DFT results

PBE predicts that a Sc_{In}⁰ center in rhombohedral Sc2InAl2N5 in R3m (40-atom cell) has a mean outward shift of the defect site's first shell of neighbours of -0.039 Å and a largest shift of a host atom of 0.055 Å.